crystal & space group & case & method & remark & result \\
\hline
adsorbate-free Ru (0001) facet & - & C atom (in CO; bonded to O, and to Ru of the surface; one of 2 alike) of the adsorbed product of the step W(CO)5* → W(CO)4* + CO* (earlier: W(CO)6 dissociates at its bond to CO), surface coverage 0.99 nm⁻² & RPBE ΔSCF on r2SCAN+rVV10 geometries & its lab check passed, but had no case like this; the product may have lower forms & core-level C 1s binding energy (from the Fermi level, calibrated to one measured line) 285.41 eV \\
an O vacancy in amorphous In-Ga-Zn oxide (In:Ga:Zn = 3:1:2) & - & mean over sites & HISS & a learned potential made the glass; not checked against measurements & lowest single-hop barrier (charge +2, the vacancy moves) 0.67 eV \\
tetragonal perovskite barium titanate & - & interstitial molybdenum atom (Mo_i), each chemical potential set to the energy per atom of the pure element & HSE06 & the perfect host is probably unstable at 0 K; a lower state may be missing; an unsure finite-size correction; a hybrid suits this metal reservoir poorly; not checked against measurements & formation energy with Fermi level at valence band top (charge +6) -7.60 eV \\
aluminum nitride & - & chlorine substituting for nitrogen (Cl_N), charge +2, atom: Al with 3 N at 1.82 to 1.83 Å and 1 Cl at 2.29 Å, 2.3 Å from the defect & PBEsol ΔSCF on r2SCAN geometries & such values missed their lab check, which had only other elements & core-level Al 2p binding-energy shift (relative to the perfect crystal) 1.49 eV \\
amorphous In-Ga-Zn oxide (In:Ga:Zn = 2:1:2) & - & O atom (bonded to 1 In, 1 Ga and 1 Zn; 3.66 Å from the defect) at an O vacancy (charge +2; the missing O was bonded to 2 In and 2 Zn; nearest metals In at 2.4 Å, Zn at 2.7 Å, In at 2.8 Å, Zn at 3.2 Å and In at 3.6 Å) & r²SCAN & such values missed their lab check; a learned potential made the glass; includes a lasting rearrangement of the glass & quadrupole coupling C_Q of ¹⁷O 3.89 MHz; field-gradient asymmetry η 0.21 \\
atomic H adsorbed on Co/Si-terminated CoSi(100) precovered with 13.7 Si per nm² & - & 1.17 nm² cell & rev-vdW-DF2 & this method missed its lab check on clean surfaces & formation energy (against H2(g)) -0.49 eV; change in adsorption energy from the clean surface (positive if weaker) -0.27 eV \\
cubic tantalum & Im-3m & Al randomly substituted for Ta, defect-to-lattice-site ratio 3.0:100 & PBEsol & - & density 16.8 g/cm³; volume change from the perfect crystal with as many sites (uncertain by 0.5 points or more) -0.3 % \\
pair of neutral Sr and Te atoms in vacuum & - & lowest-lying state found, measured from the free-atom dissociation limit & scalar-relativistic CCSD(T) & not checked against measurements & interaction energy (1.5 Å apart) 40.62 eV; interaction energy (1.6 Å apart) 28.53 eV; interaction energy (1.8 Å apart) 13.94 eV; interaction energy (2 Å apart) 5.704 eV; interaction energy (2.2 Å apart) 1.206 eV; interaction energy (2.4 Å apart) -1.083 eV \\
gas-phase oxidative addition Ir(MeCp) + CH4 → IrH(MeCp)(CH3) & - & - & ωB97X-D3(BJ) & - & transition-state entropy at 298 K and 1 bar (relative to the separated reactants, singlet path, step 2 of 2) -146.1 J/(mol K); zero-point contribution to the transition-state enthalpy (relative to the separated reactants, singlet path, step 2 of 2) -0.8 kJ/mol \\
AlH(CH3)2Cl* dissociation into AlH(CH3)Cl* and CH3* on the Al-terminated θ-CuAl2(001) surface & - & - & r2SCAN+rVV10//rev-vdW-DF2 & the same calculation in rev-vdW-DF2 missed its lab check; an adsorbate has partly split & activation barrier from the adsorbed reactant 0.38 eV \\
Si(100)-(2×1), with one H on each dimer atom & - & etch step (*Si)2(*SiH)Si(OH) + HF(g) → (*Si)(*SiH)SiF(OH) + *SiH (HF breaking the Si-Si back bond), 1.18 nm² cell & HSE06-D3(BJ)//r2SCAN+rVV10 with a ωB97M-V cluster correction & r2SCAN+rVV10 missed its lab check on barriers; a lower path may exist & activation barrier (from the adsorbed state) 1.96 eV; transition-state energy (relative to the separated reactants) 1.47 eV; reverse barrier 2.28 eV \\
methylated a-SiO2 (SiOCH model) with 2.8 Si-CH3 and 1.4 OH per nm² & - & reaction O-H* + Ru(EtCp)(NC4H4) → O-Ru(EtCp)* + pyrrole (Ru(EtCp)(NC4H4) = (ethylcyclopentadienyl)(pyrrolyl)ruthenium) at a full inhibitor layer of bis(dimethylamino)dimethylsilane (bound by SiMe2(NMe2)2 + H* → SiC4H12N* + C2H7N; 0.7 per nm²), 1.45 nm² periodic slab, gas held at 10 Pa & transition-state theory on rev-vdW-DF2//r2SCAN+rVV10 & not checked against measurements; from a constrained structure, not a true saddle; one patch of a glass that a learned potential made; the slab may have a lower form; the true top may be higher; with estimated vibrations & log10 of the net rate per site in s⁻¹, ignoring competing reactions (150 °C) -12.9; log10 of the net rate per site in s⁻¹, ignoring competing reactions (250 °C) -9.8; log10 of the net rate per site in s⁻¹, ignoring competing reactions (350 °C) -8.0 \\
O vacancy in the near-interface region of SiO2 on polar-face 4H-SiC & - & 5.2 Å into the amorphous SiO2 from interface 1, the Si face, (0001), of 4H-SiC against SiO2, total charge 0, reaction: Si-Si + H2 → Si-H + H-Si & r2SCAN + harmonic transition-state theory & one path at one site in one model; only H's modes are counted; no tunnelling; not checked against measurements & kinetic isotope effect on the forward rate, hydrogen over deuterium (at 125 °C) 1.7; kinetic isotope effect on the forward rate, hydrogen over deuterium (at 400 °C) 1.9; kinetic isotope effect on the reverse rate, hydrogen over deuterium (at 125 °C) 2.6; kinetic isotope effect on the reverse rate, hydrogen over deuterium (at 400 °C) 1.9 \\
cubic ruthenium aluminide & Pm-3m & nickel replacing aluminum at the fault corresponding to the peak of the [001](110) GSFE curve & r²SCAN & this method probably overstates the magnetism & Bader charge of Ni (on the site nearest the fault plane) 0.02 e; distance from Ni to its nearest atom (on the site nearest the fault plane) 2.408 Å; Bader charge of Ni (far from the fault) 0.06 e; distance from Ni to its nearest atom (far from the fault) 2.54 Å \\
elementary step CH2CHCH2* + * → CH2CHCH* + H* on Ir(211) & - & - & rev-vdW-DF2 & - & C-H distance in the transition state (breaking bond) 1.49 Å; magnitude of the transition state's imaginary frequency (rigid slab) 734 cm-1; net Bader charge on the adsorbate in the transition state -0.21 e; zero-point correction to the forward barrier -0.14 eV \\
amorphous phase of In-Ga-Zn-O with 1:3:6 cation stoichiometry & - & Zn atom (neighbours O at 1.97, 2.08 and 2.09 Å; H at 1.56 Å; nearest metal Ga at 2.97 Å; 1.56 Å from the defect) at interstitial H (charge -1; as H on metal; nearest metals Zn at 1.6 Å, Ga at 2.4 Å, Zn at 2.8 Å, Zn at 2.9 Å and Zn at 3.0 Å) & r²SCAN & not checked against measurements; a learned potential made the glass; usually not the lowest form at this charge; without the cell's charged background, about 0.2 eV higher per unit of positive charge; with the core hole its sign may differ & initial-state Zn 1s binding-energy shift (relative to its element's mean in the defect-free film) 0.23 eV; initial-state Zn 1s binding-energy shift (relative to the same atom without the defect) 0.27 eV \\
amorphous In2O3 & - & O atom (neighbours In at 2.12 Å (which has 4 O), In at 2.14 Å (5 O), In at 2.17 Å (6 O)), quenched structure 3, no defects, broadening of 1 eV, energy axis shifted so the ZnO peak matches experiment & LAK with a full core hole on r2SCAN geometries & such values missed their lab check; a learned potential made the glass & onset of the O K-edge absorption (where the cross-section reaches 0.25 Mb) 531.10 eV; centroid of the O K-edge absorption (over 528 to 548 eV) 538.02 eV; peak energy of the O K-edge absorption (1st of 4 peaks) 533.1 eV; peak energy of the O K-edge absorption (2nd of 4 peaks) 536.7 eV; peak energy of the O K-edge absorption (3rd of 4 peaks) 538.7 eV; peak energy of the O K-edge absorption (4th of 4 peaks) 546.4 eV \\
the gas-phase abstraction Rh(cod)Cp + OH → Rh(cyclo[CH2CH2CHCHCH2CHCHCH])Cp + H2O & - & cod: 1,5-cyclooctadiene & transition-state theory with Eckart tunneling on ωB97M-V//ωB97X-D3(BJ) & not checked against measurements & log10 of the rate constant in cm³ molecule⁻¹ s⁻¹ (100 °C, high-pressure limit) -13.7; log10 of the rate constant in cm³ molecule⁻¹ s⁻¹ (200 °C, high-pressure limit) -13.6; log10 of the rate constant in cm³ molecule⁻¹ s⁻¹ (300 °C, high-pressure limit) -13.4; log10 of the rate constant in cm³ molecule⁻¹ s⁻¹ (400 °C, high-pressure limit) -13.3 \\
amorphous InGaZn4O7 capped with amorphous HfO2 & - & added N atom (bonded to 1 N at 1.51 Å, 2 Zn at 1.97 to 1.98 Å and 1 Hf at 2.16 Å; 1.1 Å into the amorphous InGaZn4O7 from the interface) at an O vacancy with 2 N in place of 2 O beside it (charge +2; 0.8 Å into the amorphous InGaZn4O7 from the interface) in a stack & HSE06 ΔSCF & atoms' shifts narrowly missed their lab check; one small model of the interface; includes a wider rearrangement of the stack; atoms move off their sites & core-level N 1s binding energy (from the valence band maximum of amorphous InGaZn4O7, calibrated to one measured line) 395.26 eV \\
Al interstitial in carbon-doped oxide (SiCOH) with CH3:Si = 2:3 & - & charge state +1, averaged over cells & r²SCAN & not checked against measurements; the glass is a bond-switching model; charge or spin leaves the guest in some cells; a lower path may be missing & barrier to migrate 10 Å from its lowest site 3.47 eV \\
2H-molybdenum disulfide & - & nitrogen–hydrogen complex (N_S–H_i), 2H, expt. lattice, q = 0, defect point group C_3v & PBEsol & - & bond length N-H (at the defect) 1.030 Å \\
bare Mo(110) & - & trimethylgallium adsorbed, 1.12 nm² cell & transition-state theory on r2SCAN+rVV10 & a lower, reacted state exists & Arrhenius activation energy of molecular desorption (250 °C) 1.98 eV; log10 of the prefactor of molecular desorption in s⁻¹ (250 °C) 19.2; log10 of the rate constant of molecular desorption in s⁻¹ (150 °C) -4.3; log10 of the rate constant of molecular desorption in s⁻¹ (250 °C) 0.2; log10 of the rate constant of molecular desorption in s⁻¹ (350 °C) 3.2; log10 of the rate constant of molecular desorption in s⁻¹ (450 °C) 5.4 \\
zinc blende GaN with Ca on 12.5% of the cation sites and Zr on 12.5% of the cation sites & - & stress-free, one quasi-random Ga36Ca6Zr6N48 cell & PBEsol & not checked against measurements & lattice constant a 4.645 Å \\
gaseous MoOF & - & name: fluorooxomolybdenum & ωB97M-V//ωB97X-D3(BJ) & - & Mo 5s share of the orbital emptied by vertical ionization 48 %; Mo 4d share of the orbital emptied by vertical ionization 28 %; O 2p share of the orbital emptied by vertical ionization 13 %; share of the orbital emptied by vertical ionization that lies outside the free atoms' occupied shells 9 %; root-mean-square radius of the orbital emptied by vertical ionization 1.6 Å \\
amorphous InGaZnO4 & - & O atom (bonded to 1 In, 1 Ga and 1 Zn; 2.77 Å from the defect) at an O vacancy holding one H (charge +1; as H on metal; the missing O was bonded to 1 Ga and 2 Zn; nearest metals Ga at 1.7 Å, Zn at 2.2 Å, Zn at 2.3 Å, Ga at 3.2 Å and Ga at 3.4 Å) & r²SCAN & such values missed their lab check; a learned potential made the glass & quadrupole coupling C_Q of ¹⁷O 5.23 MHz; field-gradient asymmetry η 0.31 \\
vacuum-separated ZrO2 (100) slab containing 5 cation planes and constructed from the nonpolar orthorhombic structure (space group Pbcn) & - & 5.0 x 5.6 x 5.2 Å reference cell for hkl, uncovered surfaces & r2SCAN+rVV10 & not checked against measurements; the Pbcn crystal isn't quite a minimum; it may have no barrier to the lower form; only metastable & surface stress along the cell's 5.18 Å edge (positive if tensile) -0.44 N/m; surface stress perpendicular to the cell's 5.18 Å edge (positive if tensile) 6.54 N/m; magnitude of the shear surface stress along the cell's 5.18 Å edge 0.00 N/m \\
the gas-phase dissociation InH2(OSiMe3)⁺ → InH2 + OSiMe3⁺ (rearranged) & - & - & ωB97M-V//ωB97X-D3(BJ) & not checked against measurements & dissociation energy at 0 K 1.43 eV \\
wz-AlN:B,La with 4.17% B and 4.17% La as percentages of all cation sites & - & fully relaxed, single Al44B2La2N48 SQS & r2SCAN+rVV10 & - & longitudinal sound speed along c at open circuit 10.51 km/s \\
gaseous Si5H8Cl4 (SMILES Cl[SiH2][Si]([SiH2]Cl)([SiH2]Cl)[SiH2]Cl) & - & from the crystal with space group I-4, 1 formula unit per primitive cell & rev-vdW-DF2 & - & dipole moment 0.01 D; mean Si-Cl bond length 2.078 Å; mean Si-Si bond length 2.344 Å \\
reaction NiCl2* + H* → NiCl* + HCl* on the Ni/Si-terminated NiSi(111) surface & - & - & harmonic transition-state theory on r2SCAN+rVV10//rev-vdW-DF2 & the same calculation in rev-vdW-DF2 missed its lab check on barriers; the saddle is only one stage's, and another may be higher; a lower minimum lies just before the saddle; DFT didn't follow the whole path & log10 of the forward rate constant in s⁻¹ (200 °C, per site at unit coverages) -0.5; log10 of the forward rate constant in s⁻¹ (300 °C, per site at unit coverages) 1.9; log10 of the forward rate constant in s⁻¹ (400 °C, per site at unit coverages) 3.6 \\
amorphous phase of In-Ga-Zn-O with 4:1:1 cation stoichiometry & - & Ga atom (bonded to 4 O; 3.93 Å from the defect) at an O vacancy (charge +2; the missing O was bonded to 2 In, 1 Ga and 1 Zn; nearest metals Ga at 2.3 Å, In at 2.3 Å, In at 2.5 Å, Zn at 2.7 Å and In at 3.6 Å) & r²SCAN & such values missed their lab check; a learned potential made the glass; includes a lasting rearrangement of the glass & quadrupole coupling C_Q of ⁷¹Ga 27.1 MHz; field-gradient asymmetry η 0.81 \\
a-Si3N4 with an areal density of 4.3 per nm² for NH2 and 4.3 per nm² for NH & - & full inhibitor layer of 1,2-ethanedithiol (bound by ethanedithiol + NH2* → C2H5S2* + NH3), 1.16 nm² slab cell, inhibitor loading 3.4 molecules/nm² & r2SCAN+rVV10 & one patch of a glass that a learned potential made; the slab has a lower form; this layer may not form & highest occupied level of the slab (relative to vacuum) -5.86 eV; lowest unoccupied level of the slab (relative to vacuum) -2.02 eV \\